First-principles data

amorphous Ga-Zn-O with Ga:Zn = 1:1, Ga atom (bonded to 4 O at 1.84 to 1.92 Å), pristine, quenched model 4 by LAK on r2SCAN geometries (remark: such values missed their lab check; a learned potential made the glass) => quadrupole coupling C_Q of ⁷¹Ga 15.0 MHz
amorphous In-Ga-Zn oxide (In:Ga:Zn = 3:2:1), O atom (bonded to 1 In, 1 Ga and 1 Zn at 1.84 to 2.05 Å), defect-free, quenched sample 5 by LAK on r2SCAN geometries (remark: such values missed their lab check; a learned potential made the glass) => quadrupole coupling C_Q of ¹⁷O 5.01 MHz
MgO (100) surface, no adsorbates, ligand transfer O* + SOBr2 → O-SOBr* + Br*, which hands Br to a top Mg atom (originally bonded to 5 O), surface unit cell of 1.41 nm² by HSE06-D3(BJ)//r2SCAN+rVV10 (remark: not checked against measurements; the ligand ends on another atom) => reaction energy (from the separated reactants to the product) -1.82 eV
C [Fd-3m], B on C's site next to Mg on C's site, charge +1, spin 1, about C3v symmetry, nucleus: C with 3 C at 1.48 to 1.50 Å and 1 Mg at 1.92 Å, with the most spin, mean of 3 alike by r2SCAN on HSE06 geometries => net spin on the atom (in its Voronoi cell) 0.393 electrons
SiO$_{2}$/4H-SiC (polar faces), O atom (bonded to 3 Si at 1.82 to 1.90 Å; 2.6 Å from the defect's centre; 0.4 Å into the 4H-SiC from the interface at the C face (000-1) of 4H-SiC) at a Si vacancy (charge +2; 1.4 Å into the 4H-SiC from the interface at the C face (000-1) of 4H-SiC) in a stack by HSE06 ΔSCF (remark: atoms' shifts narrowly missed their lab check; one small model of the interface; atoms move off their sites) => core-level O 1s binding-energy shift (relative to the same atom without the defect) 2.44 eV
isolated Pt adatom at the A-type step (square microfacet) of Ru(0001) by DFT (PBEsol) (remark: the same calculation in r2SCAN+rVV10 missed its lab check on barriers) => hopping barrier on the upper terrace 0.321 eV, hopping barrier along the step's foot 0.831 eV, barrier for descending the step by a hop, from its upper edge 0.694 eV, Ehrlich-Schwoebel barrier by a hop (descent saddle less terrace saddle) 0.254 eV, barrier for descending the step by exchange, from its upper edge 0.792 eV, Ehrlich-Schwoebel barrier by exchange (descent saddle less terrace saddle) 0.352 eV
CoSi2 [Fm-3m], antisite disorder, long-range order parameter 0.74, where 1 is ordered and 0 random, begun with parallel moments by DFT (PBEsol) (remark: not fully relaxed) => root-mean-square displacement of the atoms from their lattice sites 0.18 Å, largest principal strain against the perfect crystal at equal volume (in any cell, uncertain by up to 2 points) 1.3 %
reaction Ni(CH$_{2}$CHCH$_{2}$)$_{2}$* → Ni(CH$_{2}$CHCH$_{2}$)(CH$_{2}$CCH$_{2}$)* + H* on Ni-terminated δ-Ni$_{2}$Si(100) (axes b < a < c) precovered with 2.9 N(CH$_{3}$)$_{2}$ per nm², 1.05 nm² surface supercell by harmonic transition-state theory on optB88-vdW//rev-vdW-DF2 (remark: the same calculation in rev-vdW-DF2 missed its lab check on clean surfaces' barriers; the layer rearranges into a higher form than its reference, and a lower one may exist; may be too fast, as any rise to the separated fragments isn't counted) => log10 of the reaction probability per collision from the gas (300 °C, if the layer doesn't block it) -1.4
In-Ga-Zn oxide (amorphous, 10:1:1 metal atomic ratio), In atom (bonded to 5 O; 3.54 Å from the defect) (the lower in coupling of 2 such) at an O vacancy (charge 0; the missing O was bonded to 3 In and 1 Ga; nearest metals Ga at 1.7 Å, In at 1.9 Å, In at 2.4 Å, In at 2.9 Å and In at 3.5 Å) by LAK on r2SCAN geometries (remark: such values missed their lab check, which had only other elements; a learned potential made the glass) => quadrupole coupling C_Q of ¹¹⁵In -349 MHz
an extra Co atom in amorphous Na2Si2O5, mean over cells' lowest sites by HSE06 on r2SCAN geometries (remark: not checked against measurements; a learned potential made the glass; inside a band) => transition level above valence band (+3/+2) -0.15 eV
clean (010) face of orthorhombic NiSi (Pnma, shortest axis b), surface Ni atom (bonded to H and 3 Si, and to Si of the adsorbate; 0.2 Å above the adsorbate-free surface's top heavy atom) beside intact adsorbed SiH2, θ = 0.89 nm⁻² by RPBE ΔSCF on r2SCAN+rVV10 geometries (remark: its lab check passed, but had no case like this; the thin slab distorts; the surface is metastable, as it has a lower form; at best metastable, as a reacted form is lower; a bond of the surface opens) => core-level Ni 2p3/2 binding-energy shift (relative to the substrate's own line) -0.86 eV
Zn-substituted rocksalt MgO (1 Zn_Mg per 16-f.u. cell), stress-free, space group Im-3m by r2SCAN+rVV10 (remark: not checked against measurements) => theoretical band gap 5.23 eV
reactant-side complex (gas-phase oxidative addition, Rh(CH$_{2}$CHCH$_{2}$)(CO) + N$_{2}$H$_{4}$ → Rh(CH$_{2}$CHCH$_{2}$)(NH$_{2}$)$_{2}$(CO)), singlet spin state by ωB97M-V//ωB97X-D3(BJ) (remark: not checked against measurements) => enthalpy at 298 K relative to the separated reactants -119.1 kJ/mol
aqueous cleavage of the Si-C bond of SiF3-CH=CH2 (a cluster model of a low-k film, as made or after a plasma) by acid hydrolysis with H3O⁺, associative pathway, 3 additional explicit waters, etchant concentration 1 mol/L by ωB97M-V/SMD//B3LYP-D4 (remark: this method missed its lab check; no saddle was found, so a constrained structure stands in for it; probably too high, as the hydronium must stay beside the bond) => electronic energy of the first transition state relative to the separated reactants (Si-O forms) -2.5 kJ/mol
α-cristobalite SiO2(101) with 4.9 single silanols per nm², band of the Mo-O stretch of O bonded to Mo (one mode per cell) at the reacting site after the step O-MoOCl3* + H2O → O-MoOCl2(OH)* + HCl (earlier: MoOCl4 binds at O-H and loses Cl as HCl), 1.6 nm² cell by DFT (PBEsol) (remark: the product may have lower forms) => mean length of the stretching bonds 1.662 Å
fluorite CaF$_{2}$, fluorine vacancy, spin magnetic moments of 1 and 0 μB in charge states 0 and -1, respectively by HSE06 hybrid DFT (remark: such values missed their lab check) => emission width at 0 K (hole capture at charge -1) 0.58 eV
decomposition of chemisorbed or physisorbed CH$_{3}$C(CH$_{2}$)CH$_{3}$ to surface-bound CH$_{3}$C(CH)CH$_{3}$ and H on Al/Ru-terminated RuAl(110) by RPBE//rev-vdW-DF2 (remark: not checked against measurements) => reaction energy (each species adsorbed separately) -0.09 eV
rock salt GaN with As on 2.08% of the anion sites, variable-cell relaxation to zero stress, Ga$_{48}$N$_{47}$As supercell by DFT-LDA (remark: not checked against measurements) => lattice constant a 4.212 Å
Cu diffusion along the coincidence interface of Ru(0001) with N-terminated wurtzite AlN(000-1), 4:3 lattice match, 30° rotation, strains of 0.5% and 0.5% in AlN by DFT (PBEsol) (remark: the same calculation in r2SCAN missed its lab check; an idealized interface) => energy of the substitutional Cu above the most stable state of Cu there 0.00 eV, energy of the pair of substitutional Cu and a vacancy on Ru sites above the most stable state of Cu there 0.96 eV
the reaction AlH(CH3)2* → Al(CH3)2* + H* on Al-terminated Al3Ta(110) precovered with 8.6 CH3 per nm², 1.4 nm² cell by harmonic transition-state theory on rev-vdW-DF2 (remark: this method missed its lab check on clean surfaces' barriers; the layer has a lower arrangement that the search missed; the layer rearranges into a higher form than its reference, and a lower one may exist) => log10 of the reaction probability per collision from the gas (300 °C, if the layer doesn't block it) -15.1
elementary step (CH$_{3}$)$_{3}$CNH$_{2}$* → (CH$_{3}$)$_{3}$CNH* + H* on O-covered Mo(110) with 10.7 preadsorbed O atoms per nm², 1.12 nm² surface supercell by harmonic transition-state theory on r2SCAN+rVV10//rev-vdW-DF2 (remark: the same calculation in rev-vdW-DF2 missed its lab check on clean surfaces' barriers; the layer has a lower arrangement that the search missed; the barrier may be too high, as the path starts above the reactants' lowest state; the layer rearranges into a higher form than its reference, and a lower one may exist; any barrier to entering the layer is left out; may be too fast, as any rise to the separated fragments isn't counted) => log10 of the reaction probability per collision from the gas (300 °C, if the layer doesn't block it) -2.5
the aqueous equilibrium [Au(C2O4)(H2O)2]⁺ ⇌ [Au(C2O4)(OH)(H2O)] + H⁺, ligand, in any protonation state: oxalate by r2SCAN-D4/SMD//B3LYP-D4 with 12 explicit outer waters (remark: the same calculation in ωB97M-V/SMD missed its lab check; the method's mean absolute error on like measurements is 2.6 log units) => pKa at 25 °C -2.5
amorphous In-Ga oxide (In:Ga = 1:1), O atom (bonded to 2 In and 1 Ga; 3.03 Å from the defect) at an O vacancy holding one H (charge +1; as H on metal; the missing O was bonded to 2 In and 2 Ga; nearest metals Ga at 2.1 Å, In at 2.2 Å, Ga at 2.4 Å, In at 2.9 Å and In at 3.4 Å) by HSE06 on r2SCAN geometries (remark: such values missed their lab check; a learned potential made the glass; the structure isn't a minimum in HSE06) => quadrupole coupling C_Q of ¹⁷O 6.67 MHz
short-circuited Ru(0001)/HfO$_{2}$(111)/Ru(0001) capacitor with a polar Pca2_1 film, 6 cation planes thick, hcp Ru strained to fit the film, abrupt single-domain model, polarization counted from cubic fluorite, with 1/2 F added for each outermost cation at its top interface, polarized toward the top interface, at the interface that the polarization points away from by r2SCAN+rVV10 (remark: not checked against measurements) => distance from the film's outermost cations to the electrode's first plane 2.90 Å, buckling of the electrode's first plane 0.14 Å, Bader charge of the nearer half of the electrode 1.30 e/nm², mean Bader charge of the film's outermost O -1.24 e, greatest height of the film's O beyond its outermost cations 0.99 Å